gas-phase reaction TaCl4(OMe) → TaCl4 + OMe
functional: PBE0-D3(BJ)
remark: not checked against measurements
bond dissociation enthalpy at 298 K: 371.1 kJ mol⁻¹
entropy change of the reaction at 298 K and 1 bar: 170 J/(mol K)

interstitial O at the asymmetric 52.2° grain boundary (3 -4 0)/(2 -11 10) (Σ75) in fcc Cu, site ranked 3 of 96 from the most stable by a learned potential, 1.04 solute atoms per nm²
functional: DFT (r2SCAN)
remark: not checked against measurements; may depend on the cell's size
segregation energy, E_seg = E(segregated) − E(most stable site in bulk Cu): -1.14 eV

layered hexagonal Al0.67Sc0.33N doped with 8.33 cat% La, held flat, in-plane cell vectors of the wurtzite phase's (0001) plane scaled by +2% biaxial strain, one special quasi-random Al28Sc16La4N48 cell
functional: HSE06 on r2SCAN+rVV10 geometries
remark: this method missed its lab check
computed electronic band gap (counting any defect levels): 2.14 eV

4H-SiC (space group P63mc), N on C's site next to interstitial H, on the quasi-cubic site of C, net spin 1 μB at charge +1 and 0 μB at charge 0
functional: HISS
remark: one charge is never the lowest (negative U)
configuration coordinate displacement ΔQ for the +1/0 transition: 1.24 amu^½ Å
maximum atomic displacement between charge states +1 and 0: 0.29 Å